DFT results

r²SCAN+rVV10 predicts that a Li(100) [Im$\bar{3}$m]/Mg$_{2}$SiO$_{4}$(100) [Pnma] stack has a shortest nearest-neighbor distance across the interface of 1.88 Å and a potential step due to the interface dipole of 2.00 eV.
r²SCAN+rVV10 with HSE06 band edges gives a Co$_{2}$Si(101) [Pnma]/Ca$_{3}$PN(110) [Pm$\bar{3}$m] stack (remark: this method failed a lab check: a barrier's change between two metals on one substrate) a Schottky barrier height for electrons of 1.54 eV and a Schottky barrier height for holes of 0.0797 eV.